Simulation summary

Within r2SCAN+U+rVV10, Bi2NiO5 (P-1) is found to have a calculated band gap E<sub>g</sub> of 0.79 eV.
VRu<sub>3</sub>Si<sub>2</sub> (#129) (double counting: fixed, bands: r2scan, kelvin: 600) was studied in r2SCAN+DMFT at 600 K with a fixed double counting, where its magnetic-ion contribution to the states at the poorer edge of the DMFT gap (0 if there is no gap or a wide band sets it) equals 0.00 %.
A (102) slab of CrCoAl<sub>2</sub> (#123) was studied in GGA-PBEsol, where its WF equals 4.61 eV.
ScCoNi3As4 (R3m) was studied in r2SCAN+rVV10, where its largest local moment equals 2.02 μ_B and its magnitude of the spin polarization at the Fermi level equals 10 %.
Cr<sub>3</sub>Al<sub>2</sub>Ge (#164) was studied in r²SCAN, where its net spin moment equals 0.00 Bohr magnetons per atom.
Within HSE06, Ba<sub>6</sub>Hf<sub>4</sub>ReTcO<sub>18</sub> (#10) is found to have a calculated band gap E<sub>g</sub> of 1.84 eV.
Experimentally, SiB4 (R-3m) has a formation enthalpy of -86.56 kJ/mol (298 K). SiB<sub>4</sub> (#36) was studied in r2SCAN+rVV10, where its formation enthalpy equals 0.12 eV per atom.
Within rev-vdW-DF2, Cd<sub>3</sub>Sb<sub>2</sub>S (#187) is found to have an average volume per atom of 30.6 Å^3/atom.